Simulation summary

| compound | case | method | remark | back-bond strength as mean ICOHP before modification, C–Si bonds that stay intact at surface C bonding to 1 added S [eV] | mean ICOHP per intact C–Si back bond in the modified surface, surface C carrying 1 added S [eV] |
|---|---|---|---|---|---|
| (11-20) face of 4H-SiC, initially bare, after uptake of 0.9 S per square nanometre | surface area of 1.07 nm² per cell | r2SCAN+rVV10 | from a provisional projection | -8.53 | -6.90 |